Calculated properties

According to r2SCAN+rVV10, NaInBi (P4/nmm) has a V/N of 33 Å³ per atom.
At the r2SCAN+rVV10 level, InAs2O6 (P-31m) shows an incompressibility of 163 GPa.
At the r²SCAN level, BeAlSiO3N (P21/m) shows a formation energy from the elements of -2.7 eV/atom.
At the r²SCAN level, Hf2ZrC3 (P-3m1) shows an intrinsic resistivity at 300 K of 15 μΩ·cm.
In the lab, Mg0.5Zn0.5O (alloy) shows a band gap of 4.5 eV (film). At the G0W0 with spin-orbit coupling level, MgZnO2 (P-6m2) shows a calculated energy gap of 3.7 eV.
According to r2SCAN, for the best-conducting or the mean polarisation, K2Na6PdGa (P4/nmm) has an energy ħω_pl of the lowest plasma resonance (highest-conductivity or mean polarisation) of 5.38 eV.
At the PBEsol level, Y4SiSe3 (R-3m) shows a crystal density of 5.49 g cm⁻³, a formation energy ΔE_cp relative to the most competing phases of 58 meV/atom and a density of states at the Fermi level of 0.31 per eV per atom.
According to r²SCAN, a (11-20) slab of Dy3Er3Pb2B2 (R-3m) has a WF of 2.5 eV.
At the r²SCAN level, Sc2MgIr2Sb2 (P-4m2) shows a net magnetization of 0.0 μ_B/atom.
According to r²SCAN, RhSn (Pnma) has a crystal density of 9.81 g cm⁻³, a formation energy ΔE_cp relative to the most competing phases of -58 meV/atom, an atomisation energy per atom of 4.84 eV/atom and a density of states at the Fermi level of 0.39 per eV per atom.
According to HSE06 with spin-orbit coupling where it matters, at 300 K, silicon phosphide (R-3c) (carriers: electrons) has an electron density-of-states effective mass (HSE06) of 3.58 m_e.
According to r²SCAN, Zn3BeS4 (P-43m) has a crystal density of 3.80 g cm⁻³, a formation energy ΔE_cp relative to the most competing phases of 20 meV/atom and an atomisation energy per atom of 3.53 eV/atom.